Formula	Symmetry	Functional	Result
Pt2La2Te	P4/mbm, tetragonal	r2SCAN+rVV10	elastic constant (C11) 106 GPa; elastic constant (C12) 88.5 GPa; elastic constant (C13) 63.9 GPa; elastic constant (C33) 161 GPa; elastic constant (C44) 24.2 GPa; elastic constant (C66) 31.5 GPa
MoLaBO6	P21, monoclinic	r2SCAN shifted to the HSE06 gap	onset of direct absorption at 1 per μm 5.38 eV; calculated onset above band gap 0.27 eV; onset of direct absorption at 10 per μm 5.55 eV; direct absorption at 589 nm 0.00 per μm; efficiency of an ideal solar cell 0.5 μm thick by direct absorption 0.0 %